Calculated properties

Calculations on the band of the bend of OH bonded to two Al (the 2nd highest in wavenumber of 4 such; 2 modes per cell) at the reacting site before the step O-H* + O-MoF5* → (O)2MoF4* + HF (earlier: MoF6 binds at O-H and loses F as HF) on hydroxylated α-Al2O3(0001) surface with 15.3 bridging OH groups per nm² (1.4 nm² cell) with PBEsol (remark: not checked against measurements) yield a per-cell infrared absorption intensity for light polarized normal to the surface of 11 km/mol.
With binary-encounter-Bethe (BEB) theory on Hartree-Fock orbitals with an ωB97M-V threshold, we obtain for gaseous Mo(EtCp)(NO) (name: (ethylcyclopentadienyl)(nitrosyl)molybdenum) (remark: not checked against measurements; its ionization threshold is unsure; Hartree-Fock's electronic state may differ from DFT's; a ground state's spin is unsure) an electron-impact total ionization cross section (TICS) at 50 eV of 21.6 Å², an electron-impact total ionization cross section (TICS) at 70 eV of 23.1 Å², an electron-impact total ionization cross section (TICS) at 100 eV of 22.8 Å², an electron-impact total ionization cross section (TICS) at 200 eV of 18.4 Å², an electron-impact total ionization cross section (TICS) at 500 eV of 11.0 Å² and an electron-impact total ionization cross section (TICS) at 1000 eV of 6.69 Å².
Calculations on the dissociative attachment of a free electron to MoClI (gas phase, products MoCl⁻ and I) with PBE0-D3(BJ)//ωB97X-D3(BJ) (remark: not checked against measurements; a ground state's spin is unsure) yield a thermodynamic energy threshold E_thr at 0 K of 1.52 eV.
With RPBE//rev-vdW-DF2, we obtain for CH2C(C)CCHCHC/Ru(0001) (remark: the same calculation in rev-vdW-DF2 missed its lab check) a ΔE_form (ref. CH4(g) and H2(g)) of 9.26 eV.
With HSE06-D3(BJ)//r2SCAN+rVV10, we obtain for the ligand transfer F* + AlCl(CH3)2 → CH3* + AlFCl(CH3), which hands CH3 to a top Zr atom (originally bonded to 6 F; already with 2 CH3 in place of as many F) on β-phase ZrF4(100) (1.54 nm² cell) (remark: not checked against measurements) a binding energy of the reactant on the surface before reaction (negative if bound) of -1.48 eV, a ΔE_rxn (separated reactants → adsorbed products, before desorption) of 0.58 eV and a reaction energy from the separated reactants to the separated products, in the surface's lowest form found of 1.09 eV.
With HSE06 at r2SCAN's lattice, we obtain for the F_{i}–H_{i} complex in m-hafnium(IV) oxide (charge +1, C1 symmetry, local vibrational mode: the 3rd highest of 3, a bend or wag of H across its bond to O) (remark: may lie within the host's longitudinal optical band) a harmonic wavenumber ν̃ of 874 cm^-1.
With CCSD(T)-corrected RPA+rSE//r2SCAN+rVV10, we obtain for SiH3(NMe2) adsorbed on α-cristobalite SiO2(101) with 4.9 single silanols per nm² (coverage 0.61 per nm², intact) (remark: not checked against measurements) an adsorption energy E_ads (negative = exothermic) of -0.64 eV.
Calculations on the fcc Rh Σ5(001) twist GB with C solute (1.38 solute atoms per nm²) with PBEsol (remark: the same calculation in r2SCAN missed its lab check) yield a minimum segregation energy over all sites, relative to the most stable bulk Rh site (negative if bound) of -0.63 eV.
Calculations on the formation of [Co(CH3O3S)(H2O)5]⁺ from [Co(H2O)6]²⁺ and CH3O3S⁻ with release of H2O in aqueous solution (ligand, in any protonation state: methanesulfonate) with r2SCAN-D4/SMD//B3LYP-D4 with 12 explicit outer waters (remark: the same calculation in ωB97M-V/SMD missed its lab check; the method's mean absolute error on like measurements is 1.9 log units) yield a log K for binding at 25 °C of 3.0.
Calculations on SiCl* → Cl* + Si* on Mo(321) with rev-vdW-DF2 (remark: not checked against measurements) yield a surface reaction energy ΔE, each adsorbate in its own cell of -1.40 eV.
Calculations on the reaction Ti(C6H6)2(g) + 3 Al(CH3)3(g) + 9/2 H2(g) → Al3Ti(s) + 2 C6H6(g) + 9 CH4(g) with rev-vdW-DF2 (remark: this method missed its lab check, putting depositions too far uphill) yield a reaction energy without zero-point or thermal corrections of -7.52 eV, a ΔG at 200 °C with each gas at 1 bar of -7.35 eV, a ΔG at 300 °C with each gas at 1 bar of -7.47 eV and a ΔG at 400 °C with each gas at 1 bar of -7.57 eV.
With ωB97M-V/C-PCM//B3LYP-D4, we obtain for the aqueous oxidation of the Si-C bond of Si(OSiH3)3-CH3 (a cluster model of a low-k organosilicate) by HO2⁻ (3 further explicit waters, etchant at 1 mol/L, multistep oxidation) (remark: this method missed its lab check; probably too high, as this functional overestimates saddles with a long O-O bond) a largest free energy barrier at 25 °C measured from the reactants or any preceding minimum of 116.4 kJ mol⁻¹ and a lg(k/s⁻¹) per bond from Eyring theory at 25 °C and c(etchant) = 1 mol/L of -7.6.